| Crystal | Case | Method | Remark | Energy change of the overall reaction per etched atom [eV] |
|---|---|---|---|---|
| a-HfF4 | reaction Hf* + 4 F* + 2 CO(g) → Hf vacancy + HfF4(CO)2(g) at a top Hf atom (originally bonded to 6 F), 1.39 nm² cell | ωB97M-V//r²SCAN+rVV10 | not checked against measurements; one site of one small amorphous model | 2.49 |
| fluorinated (0001)-oriented alpha-phase Al2O3, fluorine areal density 15.3×10¹⁴ cm⁻² | reaction Al* + 3 F* + 2 C2H6(g) → Al vacancy + AlF(C2H5)2(g) + 2 HF(g) at a top Al atom (originally bonded to 3 O and 3 F), 1.37 nm² cell | RPBE//r²SCAN+rVV10 | r2SCAN+rVV10 missed its lab check on which materials etch | 6.24 |
| amorphous HfO2 with 6.7 F per nm² | reaction Hf* + 4 F* + 3 SiCl4(g) → Hf vacancy + HfFCl3(g) + 3 SiFCl3(g) at a top Hf atom (originally bonded to 5 F and 1 O), 1.19 nm² cell | RPBE//r²SCAN+rVV10 | r2SCAN+rVV10 missed its lab check on which materials etch; one patch of a glass that a learned potential made; the surface is metastable, as it has a lower form | 0.79 |
| HfF4(100) | reaction Hf* + 4 F* + 4 HNMe2(g) → Hf vacancy + Hf(NMe2)4(g) + 4 HF(g) at a top Hf atom (originally bonded to 6 F), 1.52 nm² cell | HSE06-D3(BJ)//r²SCAN+rVV10 | r2SCAN+rVV10 missed its lab check on which materials etch | 7.73 |
| α-AlF3(11-20) surface | reaction Al* + 3 F* + 2 H2(g) → Al vacancy + AlH2F(g) + 2 HF(g) at a top Al atom (originally bonded to 5 F), 1.39 nm² cell | rev-vdW-DF2//r²SCAN+rVV10 | r2SCAN+rVV10 missed its lab check on which materials etch | 6.81 |
| fluorinated m-ZrO2(-111) with 18.0 F/nm² | reaction Zr* + 4 F* + 4 Si(CH3)3(OCH3)(g) → Zr vacancy + Zr(OCH3)4(g) + 4 SiF(CH3)3(g) at a top Zr atom (originally bonded to already come out onto the surface, 6.4 Å from its site, and has 6 F), in a rebuilt form of the surface, 1.33 nm² cell | r²SCAN+rVV10 | this method missed its lab check on which materials etch; the surface has many rebuilt forms, and lower ones may exist; the surface is metastable, as it has a lower form | 2.28 |